Computed values

Q: What does DFT (r2SCAN) give for Y2CoIrZn (Imm2)?
A: The K0 is 103 GPa.

Q: What does DFT (r2SCAN) give for Ru2SrGe2 (I4/mmm)?
A: The K0 is 83 GPa.